First-principles data

Compound & Space group & System & Method & Remark & Work function Φ [eV] \\
\hline
PtLa$_{2}$As$_{2}$ & P6$_{3}$/mmc & (10-10) surface plane, slab thickness = 11.3 Å & GGA-PBEsol & - & 3.11 \\
Sn$_{4}$AuCo & - & (10-10)-oriented slab, t$_{film}$ ≈ 8 Å, surface ∥ parent {211}_cubic, outermost Sn → Sb & HSE12s & doubtful: a label or description may not fit the structure that was computed & 4.55 \\
PdPtSc$_{2}$ & Fm-3m & (110) surface plane, slab thickness = 9.2 Å & MS-PBEl & - & 3.52 \\
Ga$_{4}$Sc$_{2}$La & Immm & (010) surface plane, slab thickness = 8.3 Å & GGA-PBEsol & - & 3.58 \\
MoV$_{5}$ & Cmmm & (100) surface plane, slab thickness = 8.5 Å & r²SCAN & - & 4.78 \\
CoCuLuP$_{2}$ & I-4m2 & (100) surface plane, slab thickness = 5.6 Å & r²SCAN & - & 4.33 \\
TcUC$_{2}$ & Pnma & (001) surface plane, slab thickness = 16.4 Å & HSEsol & - & 4.89 \\
Zn$_{2}$AgMg & I-4m2 & (100) surface plane, slab thickness = 8.2 Å & GGA-PBEsol & - & 4.07 \\
Ti$_{6}$C$_{5}$ & C2/m & (110) surface plane, slab thickness = 4.4 Å & DFT-LDA & - & 3.08 \\
Au$_{6}$Ca$_{2}$Sb & - & (10-10)-oriented slab, ≈11-Å-thick layer with the outermost Au substituted by Ag, indices in the ordered crystal's lattice basis & HSE & - & 3.35 \\
Al$_{2}$NiTi & Cmcm & (001) surface plane, slab thickness = 9.4 Å & HSE & - & 3.95 \\
CaMg5Cu2 & Immm & (010) surface, 8.2 Å film & r2SCAN+rVV10 & - & 3.35 \\
Au$_{2}$CuTe$_{4}$ & C2/m & (110) surface plane, slab thickness = 7.9 Å & DFT-LDA & - & 5.13 \\
AgAu$_{5}$Pd$_{6}$ & P2/m & (001) surface plane, slab thickness = 20.6 Å & r²SCAN & - & 5.27 \\
ordered W$_{0.5}$Mo$_{0.5}$Ge & P-6m2 & (11-20) surface plane, slab thickness = 6.3 Å & r2SCAN+SOC & - & 4.45 \\
Mo$_{8}$W$_{3}$Nb & Cmmm & (010) surface plane, slab thickness = 4.7 Å & vdW-DF & - & 3.64 \\
TiVWMn & F-43m & (110) surface, 10.6 Å film & BLYP & - & 4.16 \\
Mg7Sn & I4/mmm & (100) surface, 4.5 Å film & r²SCAN & - & 3.71 \\
Cu$_{8}$AuNi$_{2}$ & C2/m & (001) surface plane, slab thickness = 11.0 Å & GGA-PBEsol & - & 4.56 \\
CuNi$_{2}$Ru$_{2}$ & I4/mmm & (110) surface plane, slab thickness = 3.7 Å & r²SCAN & - & 4.92 \\
Ir$_2$PdNi(11-20) surface & R-3m, No. 166 & 4.0 Å film & r²SCAN & - & 4.74 \\
Pd$_{4}$Mo & R-3m & (10-11) surface plane, slab thickness = 9.5 Å & r2SCAN+D3(BJ)-ATM & - & 4.68 \\
UCu2Ge2 & I4/mmm & (100) surface, 4.0 Å film & BEEF-vdW & - & 4.45 \\
Ga$_{3}$Pd & Cmcm & (100) surface plane, slab thickness = 6.8 Å & optB88-vdW & - & 4.21 \\